DFT results

Within r2SCAN, Ba3Au4Ga4 (space group Immm, no. 71) is found to have a mass density of 8.65 g/cm3, a decomposition energy ΔE_d (compound minus competing phases) of 40 meV per atom, an atomization energy per atom of 3.47 eV atom⁻¹ and a total DOS at the Fermi energy of 0.62 per eV per atom.
Ti3ON3 (space group I-43m, no. 217) was studied in r2SCAN, where its mass density equals 4.49 g/cm3, its decomposition energy ΔE_d (compound minus competing phases) equals 58 meV per atom, its atomization energy per atom equals 6.54 eV atom⁻¹ and its total DOS at the Fermi energy equals 0.20 per eV per atom.
Within r²SCAN+U, trichromium tetroxide (Cr3O4) (space group I41/amd, no. 141) is found to have a mass density of 5.02 g/cm3 and a decomposition energy ΔE_d (compound minus competing phases) of 81 meV per atom.
Within r2SCAN, HoCoSb (space group F-43m, no. 216) is found to have a mass density of 9.00 g/cm3, a decomposition energy ΔE_d (compound minus competing phases) of 286 meV per atom and a total DOS at the Fermi energy of 0.92 per eV per atom.
ZnSnO2F2 (space group Pmmm) was studied in r2SCAN, where its mass density equals 5.90 g/cm3, its decomposition energy ΔE_d (compound minus competing phases) equals 60 meV per atom and its atomization energy per atom equals 4.20 eV atom⁻¹.
Within rev-vdW-DF2, ZnAs2Cl2 (space group R-3m) is found to have a mass density of 4.02 g/cm3 and a decomposition energy ΔE_d (compound minus competing phases) of 39 meV per atom.
Within r2SCAN, BePO2N (space group Cm, no. 8) is found to have a mass density of 2.82 g/cm3, a decomposition energy ΔE_d (compound minus competing phases) of 44 meV per atom and an atomization energy per atom of 5.56 eV atom⁻¹.
Within PBEsol, Os4AlSi3 (space group P4/mmm, no. 123) is found to have a mass density of 14.15 g/cm3, a decomposition energy ΔE_d (compound minus competing phases) of -2 meV per atom and a total DOS at the Fermi energy of 0.34 per eV per atom.
Ag3Cu3P2S8 (space group P1) was studied in r2SCAN, where its mass density equals 4.50 g/cm3, its decomposition energy ΔE_d (compound minus competing phases) equals 6 meV per atom and its atomization energy per atom equals 3.48 eV atom⁻¹.
ZnGaAlGeN4 (space group I-4, no. 82) was studied in r2SCAN, where its mass density equals 5.44 g/cm3, its decomposition energy ΔE_d (compound minus competing phases) equals 7 meV per atom and its atomization energy per atom equals 4.60 eV atom⁻¹.
Within r²SCAN+rVV10, In4Se5 (space group C2, no. 5) is found to have a mass density of 5.72 g/cm3, a decomposition energy ΔE_d (compound minus competing phases) of 5 meV per atom and an atomization energy per atom of 3.34 eV atom⁻¹.
Within r²SCAN+rVV10, Tl2ReTcS4 (space group P1, no. 1) is found to have a mass density of 7.30 g/cm3, a decomposition energy ΔE_d (compound minus competing phases) of 8 meV per atom and an atomization energy per atom of 4.56 eV atom⁻¹.